Computed values

ωB97M-V//r2SCAN+rVV10 run on α-cristobalite SiO2(101) with 2.4 OSiMe3 and 2.4 OH per nm², etch step (*O)Si(CH3)3 + FNO(g) → (*O)SiF(CH3)2 + CH3(NO)(g) (FNO replacing CH3), 1.63 nm² cell (remark: not checked against measurements; a better way to the gas may need less; a structure isn't fully relaxed) finished: desorption energy of the gaseous product = 0.38 eV
ωB97M-V//PBE0-D3(BJ) in PySCF run on gas-phase reaction ZnCl(OiPr) → ZnHCl + Me2CO (remark: not checked against measurements) finished: activation enthalpy at 298 K (one step) = 125.2 kJ/mol
optB88-vdW on rev-vdW-DF2 geometries run on clean anatase TiO2(101) surface, ordered monolayer of the carboxylic acid C12H24O2 (R-COOH → RCOO* + H*, R = undecyl, H* on a surface anion), 3.45 molecules/nm², 2 per cell (remark: this kind of calculation missed its lab check; such changes were mostly too negative) finished: change in work function on coating (the step in the vacuum level, with no band bending) = -1.05 eV
HSE06 on r2SCAN geometries run on amorphous ternary oxide containing gallium and zinc in a mole ratio of 1 to 1, Zn atom (neighbours O at 1.85 and 2.04 Å; nearest metal Ga at 2.76 Å; 2.39 Å from the defect) with the most spin in its sphere at an O vacancy holding one H (charge 0; as H on metal; the missing O was bonded to 2 Ga and 1 Zn; nearest metals Ga at 1.8 Å, Ga at 2.0 Å, Zn at 2.4 Å, Ga at 3.6 Å and Ga at 3.7 Å) (remark: a learned potential made the glass; this form is never the stable one in HSE06) finished: net s spin on the atom (in its PAW sphere) = 0.153 electrons, net p spin on the atom (in its PAW sphere) = 0.076 electrons, net d spin on the atom (in its PAW sphere) = -0.001 electrons
r2SCAN run on cubic Al (Fm-3m, no. 225), constant hydrostatic P = 8 GPa, tension ∥ [111], other σij relaxed, σ and ε referenced to the state under P alone (remark: past the first instability in r2SCAN) finished: transverse strain (perpendicular to the load and to [1-10], at 20% tensile strain) = -3.0 %, transverse strain (perpendicular to the load and to [1-10], at 22.5% tensile strain) = -3.3 %, transverse strain (perpendicular to the load and to [1-10], at 25% tensile strain) = -3.4 %, transverse strain (perpendicular to the load and to [1-10], at 27.5% tensile strain) = -3.6 %, transverse strain (perpendicular to the load and to [1-10], at 30% tensile strain) = -3.7 %, transverse strain (perpendicular to the load and to [1-10], at 32.5% tensile strain) = -3.9 %
B3LYP-D4/C-PCM run on third intermediate in the aqueous cleavage of the Si-N bond of SiH(NH2)2-NHSiH3 (a cluster model of hydrogen-rich nitride or polysilazane) by water (helped by H3PO4), 3 further explicit waters, etchant at 1 mol/L, associative path; at this point: adduct finished: Si-N distance (bond to the leaving group) = 1.801 Å
PBEsol on HSE06 geometries run on alpha-Al2O3 (R-3c), C on Al's site next to interstitial H, charge +1, spin 1/2, about C1 symmetry, nucleus: O with 1 C at 1.38 Å and 3 Al at 1.97 to 2.17 Å, 1.38 Å from the atom with the most spin (remark: this charge is never the stable one) finished: isotropic ¹⁷O hyperfine coupling a = -11.3 MHz, axial ¹⁷O hyperfine coupling b (A∥ = a + 2b) = -14.1 MHz, quadrupole coupling eQVzz/h of ¹⁷O = -8.51 MHz, net spin on the atom (in its Voronoi cell) = 0.077 electrons
PBEsol run on wurtzite AlN with B on 8.33% of the cation sites, (0001) film at -3% biaxial strain, one quasi-random Al44B4N48 cell, lowest unconstrained path found for polarization reversal in 48 formula units (remark: not checked against measurements) finished: switching barrier = 94.1 meV per formula unit
PBE0-D3(BJ) run on gas-phase reaction Zr(NMe2)3(OiPr) → Zr(NMe2)3(OH) + propene (remark: not checked against measurements) finished: reaction enthalpy at 298 K = 80.0 kJ/mol, reaction entropy at 298 K and 1 bar = 195 J/(mol K)
optB86b-vdW on r2SCAN geometries run on tetragonal Ti2N (P42/mnm, no. 136), Sn interstitial (remark: not checked against measurements) finished: solution energy (against bulk Sn) = 5.90 eV
scalar-relativistic PBE0 run on isolated neutral V–Lu diatomic system, lowest-energy electronic solution found, vs. two non-interacting atoms (remark: not checked against measurements) finished: interaction energy (1.3 Å apart) = 29.32 eV, interaction energy (1.4 Å apart) = 17.77 eV, interaction energy (1.5 Å apart) = 10.60 eV, interaction energy (1.6 Å apart) = 6.261 eV, interaction energy (1.8 Å apart) = 1.928 eV, interaction energy (2 Å apart) = 0.252 eV
optB88-vdW//r2SCAN+rVV10 run on β-Si3N4(0001) with 6.0 OH/nm² and 6.0 NH/nm², reaction O-[C4H12NSi]* + MoO2Cl2 → O-MoOCl2(O[C4H12NSi])* at a full inhibitor layer of bis(dimethylamino)dimethylsilane (bound by SiMe2(NMe2)2 + H* → SiC4H12N* + C2H7N; 2.0 per nm²), cell footprint 1.50 nm² (remark: not checked against measurements; from a constrained structure, not a true saddle; the slab has a lower form) finished: transition-state energy (relative to the separated reactants) = 1.72 eV, activation barrier (from the adsorbed state) = 2.38 eV